## baddeleyite (zirconium(IV) oxide), Al$_\text{Zr}$-Cl$_\text{O}$ complex, charge +1, spin 1/2, on the O site with 3 Zr at a mean 2.09 Å, about C1 symmetry, nucleus: Zr with 7 O at 2.01 to 2.41 Å, 2.17 Å from the atom with the most spin
r2SCAN on HSE06 geometries results
remark: this charge is never the stable one
⁹¹Zr quadrupole coupling constant C$_{Q}$: -31.7 MHz
spin density integrated over the atom's Voronoi cell: -0.013 electrons